DFT results

r2SCAN meta-GGA predicts that tetragonal Sc₅IrPt₄ (P4/mmm) has a unit-cell edge length a of 3.294 Å, a lattice parameter c of 16.11 Å, a density ρ of 11.38 g/cm3, a mean NN distance of 2.829 Å and a minimum interatomic distance of 2.820 Å.
r2SCAN meta-GGA gives monoclinic Zn₃GaAlN₄ (Cc) a unit-cell edge length a of 14.27 Å, a cell parameter along the b axis of 6.442 Å and a lattice parameter c of 5.643 Å.
HSE06 hybrid DFT predicts that Cl-site S (SCl) in trigonal Cs₂LiRhCl₆ (P3̄m1) (1 in 18) has a unit-cell edge length a of 7.310 Å, a lattice parameter c of 6.143 Å, an average distance from the dopant site to its 2 nearest neighbors of 2.396 Å and a volume change per atom of 0.388 %.
DFT (PBEsol) predicts that orthorhombic Co₃PdNi (Cmcm) has a unit-cell edge length a of 2.535 Å, a cell parameter along the b axis of 22.32 Å, a lattice parameter c of 4.029 Å, a density ρ of 9.959 g/cm3, a mean NN distance of 2.451 Å and a mean interatomic distance between nickel and its 10 nearest neighbouring atoms of 2.496 Å.
r2SCAN meta-GGA predicts that orthorhombic BaPtSn₃ (Fmm2) has a unit-cell edge length a of 6.983 Å, a cell parameter along the b axis of 6.996 Å, a lattice parameter c of 11.12 Å, a density ρ of 8.419 g/cm3, a mean NN distance of 2.863 Å and a mean interatomic distance between barium and its 17 nearest neighbouring atoms of 3.744 Å.
r2SCAN meta-GGA gives orthorhombic ZrTaNb₆ (Amm2) a unit-cell edge length a of 4.635 Å, a cell parameter along the b axis of 6.717 Å, a lattice parameter c of 9.537 Å, a density ρ of 9.279 g/cm3, a mean NN distance of 2.838 Å and a mean interatomic distance between tantalum and its 14 nearest neighbouring atoms of 3.078 Å.
DFT (PBEsol) gives a (100) film of LaAgAsF (about 8 Å thick (on the ordered crystal's own axes)) a unit-cell edge length a of 4.090 Å, a cell parameter along the b axis of 8.838 Å, a mean NN distance of 2.497 Å and an out-of-plane distance between the outermost atoms of 7.749 Å.
HSE06 hybrid DFT gives tetragonal Sr₅SSe₄ (I4/mmm) a unit-cell edge length a of 4.404 Å, a lattice parameter c of 31.11 Å, a density ρ of 4.327 g/cm3, a mean NN distance of 3.082 Å and a minimum interatomic distance of 3.037 Å.
r2SCAN meta-GGA predicts that B substituting for S in rock-salt ScS (Fm-3m) (1 in 16) has a unit-cell edge length a of 5.200 Å, an average distance from the dopant site to its 6 nearest neighbors of 2.397 Å and a volume change per atom of -0.551 %.
r2SCAN meta-GGA gives Rb-site Sr (SrRb) in rhombohedral Rb₂K₂CdP₂ (R3̄m) (1 in 8) a unit-cell edge length a of 5.804 Å, a lattice parameter c of 27.17 Å, an average distance from the dopant site to its 9 nearest neighbors of 3.527 Å and a volume change per atom of -1.548 %.
DFT (PBEsol) predicts that O-site S (SO) (4-fold site) in rhombohedral SrPuO₄ (R3̄m) (1 in 16) has a unit-cell edge length a of 3.917 Å, an average nearest-neighbor distance at the doped site of 2.374 Å and a volume change per atom of 5.285 %.
r2SCAN meta-GGA gives ScGe (P21/m) a unit-cell edge length a of 4.016 Å, a cell parameter along the b axis of 3.765 Å, a lattice parameter c of 5.427 Å, a density ρ of 5.123 g/cm3, a mean NN distance of 2.687 Å and a mean interatomic distance between scandium and its 7 nearest neighbouring atoms of 2.858 Å.
r2SCAN+D3(BJ) gives Te-site Br (BrTe) (site 3 of 4) in monoclinic W₃MoSe₄Te₄ (Pm) (12.5% Br) a unit-cell edge length a of 6.073 Å, a cell parameter along the b axis of 3.397 Å, a lattice parameter c of 13.86 Å, an average distance from the dopant site to its 3 nearest neighbors of 2.596 Å and a volume change per atom of -0.962 %.
r2SCAN meta-GGA gives monoclinic CsPdBr₃ (C2/c) a unit-cell edge length a of 7.639 Å, a cell parameter along the b axis of 12.39 Å, a lattice parameter c of 7.493 Å, a density ρ of 4.499 g/cm3, a mean NN distance of 2.711 Å and a conventional-cell β of 94.28 °.
r2SCAN meta-GGA gives Al3PAsSb (C222) a unit-cell edge length a of 5.775 Å, a cell parameter along the b axis of 17.32 Å and a lattice parameter c of 5.776 Å.
DFT (PBEsol) gives S-site P (P(S)) (site 3 of 4) in monoclinic ZrVS₄ (Pc) (1 in 16) a unit-cell edge length a of 5.900 Å, a cell parameter along the b axis of 5.984 Å, a lattice parameter c of 6.186 Å, an average distance from the dopant site to its 4 nearest neighbors of 2.558 Å and a volume change per atom of -1.259 %.
r2SCAN meta-GGA predicts that Ba-site Ca (CaBa) in rhombohedral Ba₂Mg₁₇ (R3̄m) (1 in 4) has a unit-cell edge length a of 10.58 Å, a lattice parameter c of 15.46 Å, an average distance from the dopant site to its 19 nearest neighbors of 3.859 Å and a volume change per atom of -1.526 %.
DFT (PBEsol) gives Ba substituting for Sr in SrZnF4 (C2/c) (1 in 4) a unit-cell edge length a of 7.774 Å, a cell parameter along the b axis of 11.81 Å, a lattice parameter c of 5.499 Å and an average distance from the dopant site to its 8 nearest neighbors of 2.611 Å.
r2SCAN meta-GGA predicts that Re substituting for In in TiAl3-type Pd3In (I4/mmm) (1 in 8) has a unit-cell edge length a of 4.056 Å, a lattice parameter c of 7.679 Å, an average distance from the dopant site to its 12 nearest neighbors of 2.750 Å and a volume change per atom of -1.139 %.
HSE06 hybrid DFT gives SrSnO2 (Pmmn) a unit-cell edge length a of 3.748 Å, a cell parameter along the b axis of 6.112 Å, a lattice parameter c of 7.534 Å, a density ρ of 4.586 g/cm3, a mean NN distance of 2.104 Å and a mean interatomic distance between strontium and its 6 nearest neighbouring atoms of 2.547 Å.
r2SCAN+D3(BJ) gives Ta-site Nb (NbTa) in trigonal TaSn₃SSe₇ (P3m1) (1 in 4) a unit-cell edge length a of 3.725 Å, a lattice parameter c of 24.75 Å, an average distance from the dopant site to its 6 nearest neighbors of 2.656 Å and a volume change per atom of 0.009 %.
r2SCAN meta-GGA gives Rb substituting for Cs in Cs2PtF4Cl2 (I4/mmm) (1 in 8) a unit-cell edge length a of 7.009 Å, a lattice parameter c of 8.241 Å, an average distance from the dopant site to its 12 nearest neighbors of 3.291 Å and a volume change per atom of -1.299 %.
r2SCAN meta-GGA gives Sr-site K (KSr) (site 1 of 2) in rhombohedral Sr₃SbO₆ (R3̄) (1 in 12) a unit-cell edge length a of 6.055 Å, a lattice parameter c of 14.72 Å, an average distance from the dopant site to its 6 nearest neighbors of 2.632 Å and a volume change per atom of 0.839 %.
r2SCAN meta-GGA gives S substituting for O (6-fold site) in K3NO3 (I4cm) (1 in 12) a unit-cell edge length a of 7.310 Å, a lattice parameter c of 10.84 Å, an average distance from the dopant site to its 6 nearest neighbors of 2.981 Å and a volume change per atom of 8.942 %.
r2SCAN meta-GGA predicts that Ba2Se3 (I41md) has a unit-cell edge length a of 6.206 Å and a lattice parameter c of 16.90 Å.
r2SCAN+D3(BJ) gives Nb-site Ni (NiNb) in 1T-NbS₂ (1 in 9) a unit-cell edge length a of 3.382 Å, a lattice parameter c of 5.786 Å, an average distance from the dopant site to its 6 nearest neighbors of 2.299 Å and a volume change per atom of -0.922 %.
r2SCAN meta-GGA gives orthorhombic MgPd₂As (Cmcm) a unit-cell edge length a of 3.399 Å, a cell parameter along the b axis of 10.69 Å, a lattice parameter c of 7.210 Å, a density ρ of 7.911 g/cm3, a mean NN distance of 2.591 Å and a minimum interatomic distance of 2.520 Å.
r2SCAN meta-GGA gives Mg-site Ca (Ca(Mg)) (site 2 of 2) in orthorhombic Mg₃V₂O₈ (Cmce) (1 in 6) a unit-cell edge length a of 6.157 Å, a cell parameter along the b axis of 11.62 Å, a lattice parameter c of 8.341 Å, an average distance from the dopant site to its 6 nearest neighbors of 2.275 Å and a volume change per atom of 4.332 %.
r2SCAN meta-GGA gives orthorhombic Mg₅In₆Al (Immm) a unit-cell edge length a of 4.538 Å, a cell parameter along the b axis of 8.724 Å, a lattice parameter c of 13.61 Å, a density ρ of 5.163 g/cm3, a mean NN distance of 3.115 Å and a minimum interatomic distance of 3.088 Å.
r2SCAN meta-GGA gives Ge6STe5 (Pm) a unit-cell edge length a of 4.404 Å, a cell parameter along the b axis of 4.123 Å and a lattice parameter c of 18.11 Å.
r2SCAN meta-GGA gives Nb substituting for Ta (next to 3 Mo and 11 Ta) in Ta6Mo (R-3m) (1 in 24) a unit-cell edge length a of 4.651 Å, a lattice parameter c of 19.79 Å, an average distance from the dopant site to its 14 nearest neighbors of 3.032 Å and a volume change per atom of -0.005 %.
r2SCAN meta-GGA gives monoclinic Ag₂HgGeSe₃Te (Cm) a unit-cell edge length a of 8.620 Å, a cell parameter along the b axis of 8.448 Å, a lattice parameter c of 7.424 Å, a density ρ of 6.361 g/cm3, a mean NN distance of 2.520 Å and a conventional-cell β of 124.5 °.